Calculated properties

Task: estimate the r2SCAN result for hexagonal zirconium zinc antimonide Zr$_{5}$ZnSb$_{3}$ (space group P6$_{3}$/mcm).
Answer: reflectance (450 nm) 43 %, reflectance (550 nm) 51 %, reflectance (633 nm) 54 % and reflectance (650 nm) 54 %

Task: estimate the r2SCAN+rVV10 result for triclinic C$_{7}$H$_{11}$ClN$_{2}$O$_{2}$S (space group P-1).
Answer: mean Bader charge (C) 0.58 e, mean Bader charge (H) 0.13 e, mean Bader charge (O) -1.16 e, mean Bader charge (N) -1.33 e, mean Bader charge (S) 0.26 e and mean Bader charge (Cl) -0.76 e

Task: estimate the r2SCAN result for orthorhombic intermetallic LaMgZn$_{5}$ (space group Pnma).
Answer: nearest neighbours (Zn–Zn) 2.51 Å, nearest neighbours (Mg–Zn) 2.87 Å and nearest neighbours (La–Zn) 3.07 Å

Q: What does r2SCAN+U give for monoclinic dysprosium molybdenum oxide Dy$_{5}$Mo$_{2}$O$_{12}$ (space group C2)?
A: The mean Bader basin volume (Dy) is 13.6 Å³, the mean Bader basin volume (Mo) is 9.5 Å³ and the mean Bader basin volume (O) is 13.6 Å³.